{"compound": "free-standing HfO2 slab (parent phase: tetragonal P42/nmc, orientation: (101), cation layers: 6)", "system": "indexed on a 3.6 × 3.6 × 5.2 Å cell, with 2 H2O taken up on each face, doped with 2 Gd for Hf and 1 O vacancy per 45 Å² cell, dopants in the outermost cation layer at the face with the lower vacuum level before doping", "method": "r2SCAN on r2SCAN+rVV10 geometries", "remark": "the same calculation in r2SCAN+rVV10 missed its lab check; includes the doped film's leaving its phase; the doped film is only metastable with the dopants in the middle", "segregation energy referenced to dopants in the middle of the film (negative when segregation is favored) [eV per Gd]": -0.419}